First-principles data

formula & symmetry & case & method & unit cell dimension a [Å] & unit cell dimension c [Å] & average distance from the dopant site to its 4 nearest neighbors [Å] & ΔV_atom/V_atom [%] \\
\hline
GaIn3As4 & P-4m2 & Sn replacing In (site 3 of 3), 1 of 12 replaced & r²SCAN & 4.255 & 24.12 & 2.668 & 1.077 \\